Calculated properties

clean W(110) vs. a-Si3N4 bearing 4.3 NH2/nm² and 4.3 NH/nm², initial uptake of Mo(C6H6)2 after the inhibitor acetic acid (100 Pa; a layer with a one-molecule gap in each cell wherever it stays), P_prec = 10 Pa by transition-state theory on optB88-vdW//r2SCAN+rVV10 (no better than guessing on published processes) (remark: r2SCAN+rVV10 missed its lab check on sticking probabilities; first steps on ideal surfaces, not a film's selectivity; one patch of a glass that a learned potential made; the slab has a lower form; this approach missed its lab check on selectivity; uptake on Si3N4 is rough; uptake on W(110) is rough) → orders of magnitude by which uptake on W(110) is faster than on Si3N4 at 150 °C -32.1, orders of magnitude by which uptake on W(110) is faster than on Si3N4 at 250 °C -26.1, orders of magnitude by which uptake on W(110) is faster than on Si3N4 at 350 °C -21.9